| Crystal | Symmetry | Case | Functional | Remark | Result |
|---|---|---|---|---|---|
| zirconium boride | P6/mmm | interstitial Rh (Rh_{i}) diffusion | DFT (r2SCAN) | not checked against measurements | migration barrier (within the (001) plane) 2.95 eV; migration barrier (in all three dimensions) 3.21 eV; energy of the true interstitial above the lowest form, where it takes a host atom's site 2.47 eV; migration barrier as a true interstitial, never resting on a host atom's site 0.48 eV |
| single F atom on free-standing single-layer 1H-MoS2 with a monovacancy in the upper S plane | - | saddle-point configuration for penetration | RPBE-D3(0) on r2SCAN+rVV10 geometries | bonds of the sheet break open | net spin moment 1 μB |
| elemental ruthenium | P6_3/mmc | N-O interstitial pair, separated by 3.16 Å, 1 host atom adjacent to both, 6 Ru around N, 4 Ru around O, 96-site supercell | DFT (r2SCAN) | - | change in the relaxation volume on pairing 0.4 Å³; largest displacement of a host atom 0.38 Å; Bader charge of N -1.08 e; shortest N-Ru distance 1.94 Å; Bader charge of O -0.96 e; shortest O-Ru distance 1.87 Å |
| 4H-carborundum | - | Sc_{Si}-Ti_{Si}, 4H polytype, charge 0, spin 1/2, on the quasi-cubic site of Si and the quasi-cubic site of Si, about C1 symmetry, nucleus: Si with 4 C at 1.86 to 1.88 Å, 1.86 Å from the atom with the most spin, mean of 2 alike | PBEsol on HSE06 geometries | - | net spin on the atom (in its Voronoi cell) 0.007 electrons |
| Cl_O defect in a-In-Ga-Zn-O with a cation ratio of In:Ga:Zn = 2:3:1 | - | - | DFT (r2SCAN) | a learned potential made the glass; not checked against measurements; the sites that gave a value needn't be typical | standard deviation over sites of the reaction energy of filling the O vacancy (from ½Cl2, charge +2 when empty and +1 when filled, Fermi level at the conduction band minimum) 0.47 eV |
| bare Ge(100), with buckled dimers (p(2×2)) | - | O atom (bonded to H and C) of intact adsorbed EtCOOH, coverage 0.78 per nm² | r2SCAN ΔSCF on r2SCAN+rVV10 geometries | not checked against measurements | initial-state part of the O 1s shift (relative to O bonded to H and C in gaseous EtCOOH) 1.40 eV |
| substitutional Ir on one Si site 0.5 Å below the Si-terminated (112) surface of tetragonal MoSi2 | - | - | rev-vdW-DF2 | this method missed its lab check on pure metals; metastable, as a structure with a displaced host atom lies lower | substitution energy (Ir taken from solid Ir, Si returned to solid Si) 0.48 eV; segregation energy (from the like site 4.4 Å deep, negative if this site is favored) -2.15 eV |
| solid tungsten formation via WOCl4(g) + 1/2 CH3CH(CH3)OH(g) → W(s) + 3/2 CO(g) + 4 HCl(g) | - | - | RPBE//rev-vdW-DF2 | this method missed its lab check, putting depositions too far uphill | electronic reaction energy 4.00 eV; reaction free energy with each gas at 1 bar (200 °C) 0.85 eV; reaction free energy with each gas at 1 bar (300 °C) 0.30 eV; reaction free energy with each gas at 1 bar (400 °C) -0.26 eV |
| the reaction Cu(hfac)2(g) + 2 Al(CH3)3(g) → Cu(s) + 2 Al(hfac)(CH3)2(g) + 2 CH3(g) | - | hfac: hexafluoroacetylacetonate | ωB97M-V with measured sublimation enthalpies | this method missed its lab check | reaction enthalpy at 298 K -1.33 eV |
| a shorted capacitor of wurtzite Al0.67Sc0.33N (0001) between Ti-ended TiN(111) electrodes | - | 8 cation planes thick, ordered alloy with zigzag chains of the rarer cation, rock-salt TiN strained to fit the film, single domain, with Si in place of all the outermost cations at its top interface, polarized toward the top interface | RPBE on r2SCAN+rVV10 geometries | the same calculation in HSE06 missed its lab check; the electrode is strained by up to 5.6% | electron barrier (interface that the polarization points away from) 0.57 eV; electron barrier (interface that the polarization points toward) 1.71 eV; hole barrier (interface that the polarization points away from) 2.40 eV; hole barrier (interface that the polarization points toward) 1.26 eV |
| tantalum(III) nitride | P-62m | interstitial Si (Si_{i}) diffusion | optB86b-vdW on r2SCAN geometries | not checked against measurements; a lower path may be missing | migration barrier (along [001]) 3.21 eV; upper bound on the migration barrier (in all three dimensions) 3.45 eV; migration barrier as a true interstitial, never resting on a host atom's site 0.94 eV |
| individual Bi adatom on monolayer graphene | - | - | r2SCAN+rVV10 | this method missed its lab check on metal adatoms | adsorption energy from the free atom (negative if bound) -0.181 eV |
| reaction Pt(CH3)2(CO)2(g) + chd(g) → Pt(s) + C6H6(g) + 2 CO(g) + 2 CH4(g) | - | chd: 1,3-cyclohexadiene | r2SCAN+rVV10//rev-vdW-DF2 | this method missed its lab check, putting depositions too far uphill | electronic reaction energy -0.99 eV; reaction free energy with each gas at 1 bar (200 °C) -2.87 eV; reaction free energy with each gas at 1 bar (300 °C) -3.23 eV; reaction free energy with each gas at 1 bar (400 °C) -3.58 eV |
| amorphous mixed oxide of indium, gallium and zinc in the atomic proportions 4:2:3 | - | O atom (of a hydroxyl; neighbours In at 2.17 Å (which has 5 O), In at 2.32 Å (6 O), In at 2.34 Å (6 O); H at 0.974 Å; 0.97 Å from the defect) at interstitial H (charge +1; as a hydroxyl; nearest metals Zn at 2.4 Å, In at 2.4 Å, In at 2.7 Å, In at 2.8 Å and In at 3.0 Å) | r2SCAN with a full core hole | such values missed their lab check; a learned potential made the glass | shift of the onset of the O K-edge absorption (relative to the same atom without the defect) 1.94 eV; shift of the centroid of the O K-edge absorption (relative to the same atom without the defect) 1.10 eV |
| bare hexagonal La2O3(0001) | - | Si atom (bonded to 2 C and 2 N, and to O of the surface) of intact adsorbed SiMe2(NMe2)2, coverage 0.83 per nm² | r2SCAN ΔSCF on r2SCAN+rVV10 geometries | not checked against measurements | initial-state part of the Si 2p3/2 shift (relative to Si bonded to 2 N and 2 C in gaseous SiMe2(NMe2)2) 0.34 eV |
| (0001) surface of α-Al2O3, hydroxylated with 15.3 bridging OH per nm² | - | reaction O-H* + Sn(iPr)(NMe2)3 → O-Sn(iPr)(NMe2)2* + HNMe2 (first ligand exchange), A_cell = 1.37 nm² | HSE06-D3(BJ)//r2SCAN+rVV10 | r2SCAN+rVV10 missed its lab check on barriers; includes a rearrangement after desorption; the saddle may be that of another motion | overall barrier (largest rise from any state to a later one, desorption included) 0.77 eV |
| bare Pd(111) | - | surface Pd atom (bonded to 2 H and 9 Pd; 0.1 Å above the adsorbate-free surface's top heavy atom) beside reacted AsH3 (split into As (on Pd) and 3 × H (on Pd)), coverage 0.95 per nm² | r2SCAN ΔSCF on r2SCAN+rVV10 geometries | its lab check passed, but had no case like this; other products may be lower | core-level Pd 3d5/2 binding energy (from the Fermi level, calibrated to one measured line) 335.26 eV; core-level Pd 3d5/2 binding-energy shift (relative to the substrate's own line) 0.17 eV; initial-state part of the Pd 3d5/2 shift (relative to the substrate's own line) -0.21 eV; final-state (screening) part of the Pd 3d5/2 shift (relative to the substrate's own line) 0.38 eV |
| protolysis reaction AlH(CH3)2(g) + CH3C(O)OH(g) → Al(CH3C(O)O)(CH3)2(g) + H2(g) | - | - | PW6B95-D3(BJ)//ωB97X-D3(BJ) | the same calculation in ωB97M-V missed its lab check on activation energies | activation enthalpy at 298 K (from separated reactants, singlet path) -115.5 kJ/mol |
| initially clean Rh(100) after adsorption of 3.5 S atoms per nm² | - | reaction 1/2 S2(g) → S(surface), 1.15 nm² slab cell | r2SCAN+rVV10 | this method missed its lab check; its electronic state is in doubt | mean reaction energy (from zero up to this coverage) -3.96 eV; mean reaction energy (from 0.9 per nm² up to this coverage) -3.95 eV |
| Zr_Mo–H_ad defect pair in a free-standing trigonal-prismatic (2H) MoSe2 monolayer | - | - | dielectric-dependent range-separated hybrid r2SCAN | depends on the cell's size; the same atoms are lower as another defect; a charge is only barely stable; such values missed their lab check | transition level above valence band (+1/0) 0.11 eV; transition level below conduction band (+1/0) 2.32 eV; transition level relative to the vacuum level (+1/0) -5.87 eV |
| HfSiO4 | I41/amd | Si on Hf's site next to Y on Hf's site, charge -1, Cs symmetry, local vibrational mode: the only one, mostly of atoms other than the defect's Si, in a phonon gap | DFT (r2SCAN) | - | share of the mode's kinetic energy (on an O 1.73 Å from the defect's Si) 0.61; share of the mode's kinetic energy (on a Si 2.59 Å from the defect's Si) 0.10; share of the mode's kinetic energy (on the defect's Si) 0.07; share of the mode's kinetic energy (on an O 1.98 Å from the defect's Si) 0.06 |
| aqueous-phase [V(C2H4O2)(OH)(H2O)4]2+ | - | octahedral, triplet, ligand bound by 1 carboxyl O, protonated at carboxyl O; ligand, in any protonation state: acetate | B3LYP-D4/C-PCM with no outer waters | - | bond length from V to the ligand's carboxyl O 2.038 Å; bond length from V to hydroxide 1.859 Å; shortest bond length from V to water 2.064 Å; longest bond length from V to water 2.084 Å |
| Ag3Sn | Pmmn | D0a structure, axes b < c < a, in tension along [001], other stresses relaxed | DFT (r2SCAN) | past the first instability in r2SCAN | true tensile stress (at 17.5% tensile strain) 4.87 GPa; true tensile stress (at 20% tensile strain) 4.90 GPa; true tensile stress (at 22.5% tensile strain) 4.88 GPa; true tensile stress (at 25% tensile strain) 4.84 GPa; true tensile stress (at 27.5% tensile strain) 4.72 GPa |
| gallium mononitride | - | Li_{Ga}-Mg_{Ga}, charge -1, C1 but nearly Cs symmetry, local vibrational mode: the 3rd highest of 5, mostly of atoms other than the defect's Li, in a phonon gap | RPBE at r2SCAN's lattice | its lab check passed, but had no case like this | harmonic wavenumber 443 cm-1 |